Calculated properties

According to r2SCAN, VTiB$_{2}$C (#166) has a bulk modulus B of 283 GPa.
According to r2SCAN, Sn$_{3}$PtIr$_{2}$ (#193) has a bulk modulus B of 162 GPa.